First-principles data

1. Al4VHgSe8 (space group F-43m, #216): PBE net magnetic moment 0.2 μB per atom
2. Ni3Au3Fe2 (space group Pmmm, #47), constrained to the Fe2Pt3Ni3 lattice: LDA net magnetic moment 1.0 μB per atom
3. CrVCl6, 2D form, εyy = +1%, other strain components zero, y in-plane and ⊥ shortest lattice vector: PBEsol net magnetic moment 0.6 μB per atom
4. FeCrNa2F6 (space group C2/m, #12): r2SCAN net magnetic moment 0.8 μB per atom
5. IrRuLi4O6 (space group C2, #5), biaxial ε∥ = +1.6%, (010) plane: PBEsol net magnetic moment 0.2 μB per atom
6. NiPtCoAl (space group Pmmm, #47), uniaxial strain ∥ [001]: +2%, transverse dimensions constant: PBE net magnetic moment 0.5 μB per atom
7. NiCoFe2 (space group P4/mmm, #123), -2.25% [100] uniaxial strain: PBE net magnetic moment 1.7 μB per atom
8. MnNa6Cl8 (space group Fm-3m, #225), +3% [110] uniaxial strain: PBE0 net magnetic moment 0.3 μB per atom
9. Ru7Mn2Mo4 (space group R-3m, #166): PBE net magnetic moment 0.0 μB per atom
10. FeNi3 (space group R-3m, #166), -2.4% [0001] uniaxial strain: PBEsol net magnetic moment 1.1 μB per atom [expt.: unstrained Fe0.25Ni0.75 (Pm-3m): saturation moment per atom 1.22 μB (single crystal, 300 K, atomically ordered, volume magnetization)]
11. Mn2AsPSe6, 2D form: r²SCAN+rVV10 net magnetic moment 0.8 μB per atom
12. Ni3Li2O3F2 (space group I4/mmm, #139): PBE+U net magnetic moment 0.0 μB per atom